La2VReO6 in P2_1/c / r2SCAN / energy of the lowest non-ferromagnetic order relative to the ferromagnetic state -260 meV per magnetic atom
V2FePt3 in Cmmm / r2SCAN / energy of the lowest non-ferromagnetic order relative to the ferromagnetic state -193 meV per magnetic atom
Mg3FeO4(OH) in P-3m1 / r2SCAN+rVV10 / energy of the lowest non-ferromagnetic order relative to the ferromagnetic state -337 meV per magnetic atom
LiCuNiF6 in R-3 / r2SCAN+rVV10 / energy of the lowest non-ferromagnetic order relative to the ferromagnetic state -126 meV per magnetic atom
Sr2Co2O5 in Pmc2_1 / r2SCAN+U / energy of the lowest non-ferromagnetic order relative to the ferromagnetic state -171 meV per magnetic atom
PdCrCl6 in C2 / r2SCAN+U+rVV10 (remark: the magnetic order is undecided) / energy of the lowest non-ferromagnetic order relative to the ferromagnetic state 0.0 meV per magnetic atom
CaScMoO4 in Imma / r2SCAN+U / energy of the lowest non-ferromagnetic order relative to the ferromagnetic state -42.8 meV per magnetic atom
MnGeO4 in I4_1md / r2SCAN+U / energy of the lowest non-ferromagnetic order relative to the ferromagnetic state -12 meV per magnetic atom